Computed values

SevenNet-l3i5 (machine-learned potential) gives In3Se (R-3m) (remark: doubtful: it relaxed to a cell whose proportions differ from the given one's by over 8%) a ΔH$_{f}$ of -0.22 eV/atom.
GGA-PBEsol predicts that Ge substituting for Cu (site 1 of 2) in Cu3AsS4 (I-42m) (1 in 12) has a ΔE$_{sub}$ of 0.96 eV.
HISS predicts that a (0 1 0) slab of Pb3 Se2 Sn1 Te2 (No. 8) (4.4 Å thick film) has a calculated lowest direct band-gap energy E$_{dir}$ of 1.942 eV.
rev-vdW-DF2 predicts that Ge1 Pd1 S2 Se1 (No. 12) has a harmonic mean of the directional hole effective masses of 1.265 m0.
HSEsol predicts that a (0 1 0) slab of dinickel silicide (Ni$_{2}$Si) (No. 59) (9.4 Å thick film) has a calculated E$_{gap}$ of 0.00 eV. In the lab, bulk Ni2Si (Pnma) shows a band gap of 0 eV (metallic, no gap).
optB88-vdW predicts that a vanadium atom occupying an Au lattice site in yuanjiangite (AuSn) (1 of 16 replaced) has a spin polarisation of the electronic states near the Fermi level of 6.88 % and a maximum local spin moment of 2.520 Bohr magnetons.
DFT-LDA gives potassium chromium disulfide (KCrS$_{2}$) (No. 160) a calculated largest energy gap near the Fermi level of 0.937 eV and a calculated highest occupied to lowest unoccupied eigenvalue gap of 0.937 eV.
HSE predicts that a (1 1 0) slab of Ag1 Al3 Y4 (No. 123) (10.0 Å thick film) has a work function Φ of 3.31 eV.
PET-OMAD-S (machine-learned potential) predicts that Ga1 Mo1 Ta2 Zn1 (No. 26) (remark: doubtful: the cell and its end members may not have kept one structure) has an excess enthalpy over a mechanical mixture of P4/mbm Ta$_{2}$MoGa$_{2}$ and P4/mbm Ta$_{2}$MoZn$_{2}$ of -16.91 meV atom⁻¹.
HSE12s predicts that the (010) surface of PbCd2SeTe2 (Cm) (11.3 Å film) has a calculated lowest direct band-gap energy E$_{dir}$ of 2.007 eV.
GGA-PBEsol gives a neutral vacant Ru site (Vac$_{\mathrm{Ru}}$) (next to 6 Rh and 6 Ru) in Rh7 Ru5 (No. 10) (24-atom supercell, Ru-rich conditions) a formation enthalpy of 2.58 eV.
r2SCAN+rVV10 predicts that Mn2 O7 Ta2 (No. 12) (remark: not the ground state; doubtful: it includes the strain energy of another functional's geometry) has a ΔH$_{f}$ of -2.68 eV/atom.
r2SCAN+rVV10 predicts that a Se atom occupying a S lattice site (Se$_{\mathrm{S}}$) (site 2 of 2) in Ag2 S3 Sn1 Te1 Zn1 (No. 1) (1 of 15 replaced) has a calculated largest energy gap near the Fermi level of 0.326 eV and a calculated highest occupied to lowest unoccupied eigenvalue gap of 0.326 eV.
r2SCAN+rVV10 predicts that a (1 0 0) slab of Hf1 Sn1 Zr1 (No. 129) (10.2 Å thick film) has a work function Φ of 4.04 eV.
HSE predicts that Mo3 W4 (No. 12) has a N(E) within ~0.2 eV of E$_{F}$ of 0.361 states/eV per atom.
r2SCAN+D3(BJ) gives neutral interstitial S (S$_{\mathrm{i}}$) in Hf1 S4 Sn1 (No. 12) (pure-element reservoirs, 36-atom supercell) a formation enthalpy of 0.77 eV.